First-principles data

Crystal, Symmetry, Case, Method, Computed band-gap energy [eV]
AlBN2, R3m, +1.5% shear strain between [1-100] and [0001], DFT-LDA, 2.85